Calculated properties

| Formula | Symmetry | System | Method | Result |
|---|---|---|---|---|
| AlB2-type VB₂ | #191 | +3% shear strain between [0001] and [1-100] | PBEsol | N(E) within ~0.2 eV of EF 0.396 states/eV per atom; ⟨vF⟩ 5.001 10⁵ m/s; E_strain 5.205 meV/atom; shearing stress (τ) 7.273 GPa |
| hexagonal ordered KSe₀.₅S₀.₅ | #186 | - | r2SCAN | CBM effective mass 0.57 m0 |